YScTa2O8 (P2, #3) | SevenNet-l3i5+D3(BJ) (machine-learned potential) | heat of formation: -3.25 eV atom⁻¹
Hf3NbC4 (Pm-3m, #221) | DFT-PBE | heat of formation: -0.90 eV atom⁻¹
MgIn2SiO6 (P-6m2) | DFT-PBE | heat of formation: -1.91 eV atom⁻¹
Li2ScAlO4 (P-3m1, #164) | revPBE | heat of formation: -2.54 eV atom⁻¹
CaSrTi2O6 (Fm-3m, #225) | MACE-MPA-0+D3(BJ) (machine-learned potential) | heat of formation: -3.35 eV atom⁻¹
CdNb2Se6 (P42/mnm, #136) | rSCAN (remark: doubtful: it includes the strain energy of another functional's geometry) | heat of formation: -0.62 eV atom⁻¹
TiMoS5 (Pm, #6) | DFT-PBEsol (remark: doubtful: it includes the strain energy of another functional's geometry) | heat of formation: -0.50 eV atom⁻¹
SbB3N4 (P-6m2, #187) | rev-vdW-DF2 | heat of formation: 1.07 eV atom⁻¹
K2NaCl3 (P-3m1, #164), P-3m1 ordering, 17% unlike pairs | DFT-PBEsol (remark: doubtful: it includes the strain energy of another functional's geometry) | heat of formation: -1.94 eV atom⁻¹
Co3PdSi4 (R3, #146) | DFT-PBE (remark: doubtful: it includes the strain energy of another functional's geometry) | heat of formation: -0.47 eV atom⁻¹
In2Ga2AlSb5 (R3m, #160) | DFT (LDA) (remark: doubtful: it includes the strain energy of another functional's geometry) | heat of formation: -0.09 eV atom⁻¹
As2Sb2S3Te3 (Cm) | DFT-PBE (remark: doubtful: it includes the strain energy of another functional's geometry) | heat of formation: -0.06 eV atom⁻¹
ZrTa3Si4 (Pmm2, #25) | SCAN (remark: doubtful: it includes the strain energy of another functional's geometry) | heat of formation: -0.27 eV atom⁻¹
Sr3In3Si2TaO14 (P321, #150) | DFT (LDA) (remark: doubtful: it includes the strain energy of another functional's geometry) | heat of formation: -2.86 eV atom⁻¹
WMoS2Se2 (P-6m2) | PET-OMAD-S+D3(BJ) (machine-learned potential) | heat of formation: -0.83 eV atom⁻¹
Al3As2Sb (C222, #21) | DFT-r2SCAN | heat of formation: -0.48 eV atom⁻¹